{"formula": "Al4 Cd1 P4 Se1", "sg": "No. 160", "xc": "r²SCAN+D4", "formation energy [eV/atom]": -0.7}
{"formula": "Al3 C1 W8", "sg": "No. 89", "xc": "PET-OMat-S (machine-learned potential)", "formation energy [eV/atom]": 0.3}